Simulation summary

Compound  Symmetry  System  Method  Remark  Result
hcp tin  -  (112̄0) slab, 8.4 Å slab  r²SCAN  doubtful  DOS near EF (about ±0.2 eV) 0.456 states/eV per atom
tetragonal Sc₂FeIn  P4/mmm, no. 123  (110) slab, 6.7 Å slab  LDA  -  DOS near EF (about ±0.2 eV) 1.511 states/eV per atom; spin polarisation near the Fermi level -32.64 %; highest spin magnetic moment among all atomic sites 2.330 μ_B
SrLaIr2Ge4  Amm2  (010) surface, 4.4 Å film  HSE06  -  DOS near EF (about ±0.2 eV) 0.433 states/eV per atom
rhombohedral Sr₃Sc₄O₉  R3, no. 146  Y dopant on a Sr site (Y_Sr) (site 3 of 3), 1/6 substitution  LDA  doubtful: it includes the strain energy of another functional's geometry  substitution energy 0.43 eV